Computed values

crystal, space group, case, theory, result
Cs2OsO2F4, C2/m, +2.4% uniaxial strain along [001], DFT-r2SCAN, distance from O to its farthest first-shell neighbor 1.737 Å; mean ε_trans -0.562 %
GeHfO7SiSn, "P1, no. 1", under uniaxial strain of -1.2% in the [001] direction, DFT-r2SCAN, distance from O to its farthest first-shell neighbor 1.768 Å; mean ε_trans 0.313 %
BiCuO4, Cmmm, -, DFT-r2SCAN, distance from O to its farthest first-shell neighbor 2.357 Å
HOF, P212121, at 1 GPa, HSE06+D3, distance from O to its farthest first-shell neighbor 0.992 Å; ΔV/V0 -7.417 %
GaO (gallium(II) oxide), "Immm, no. 71", under biaxial strain of +3% in the (001) plane, DFT-PBEsol, distance from O to its farthest first-shell neighbor 2.143 Å; strain perpendicular to the (001) plane -1.674 %
C2F6O3, "P-1, no. 2", at 4.5 gigapascals, r²SCAN+D3(BJ), distance from O to its farthest first-shell neighbor 1.424 Å; ΔV/V0 -19.00 %
calcium metagermanate perovskite, "Pnma, no. 62", under uniaxial strain of -0.5% in the [001] direction, DFT-r2SCAN, distance from O to its farthest first-shell neighbor 1.899 Å; mean ε_trans 0.141 %
ScVO4, P2/c, at 3 GPa, DFT-r2SCAN, distance from O to its farthest first-shell neighbor 1.858 Å; ΔV/V0 -1.883 %
monoclinic zinc tungsten oxide, -, under uniaxial strain of +1% in the [010] direction, DFT-HSE06, distance from O to its farthest first-shell neighbor 2.141 Å; mean ε_trans -0.265 %
brookite (titanium(IV) oxide), -, under uniaxial strain of -0.8% in the [001] direction, DFT-r2SCAN, distance from O to its farthest first-shell neighbor 2.055 Å; mean ε_trans 0.291 %
Sr2HfO4, Pbam, +3% biaxial strain in the (001) plane, DFT-HSE06, distance from O to its farthest first-shell neighbor 2.162 Å; strain perpendicular to the (001) plane -1.263 %
GeO (germanous oxide), "Imm2, no. 44", at 2 gigapascals, r²SCAN+rVV10, distance from O to its farthest first-shell neighbor 1.949 Å; ΔV/V0 -12.40 %